Computed values

| Formula | Symmetry | Case | Method | Result |
|---|---|---|---|---|
| Ir2Si | #62 | Fe at the Si position, on 1 of 8 sublattice sites | r2SCAN+rVV10 | mean density of states in a window of roughly ±0.4 eV centred on E_F 0.467 states/eV per atom; spin polarisation of the electronic states near the Fermi level 5.67 %; cell spin magnetic moment 4.345 μB; maximum spin magnetic moment on a single atom 3.317 μB |
| Ti4In2CO | P-3m1 | - | mBEEF | mean density of states in a window of roughly ±0.4 eV centred on E_F 0.535 states/eV per atom |